Calculated properties

formula; symmetry; method; bulk modulus B [GPa]
monoclinic Zr2TiS3H3Br3; Cm; PET-OMat-S+D3(BJ) (machine-learned potential); 50
tetragonal CuHg2BSe4; I-4; MACE-MPA-0 (machine-learned potential); 57
Mg2Ge2P3N; C2; DFT (r2SCAN); 85
rhombohedral Pd3In2S2; R-3m; DFT (PBEsol); 85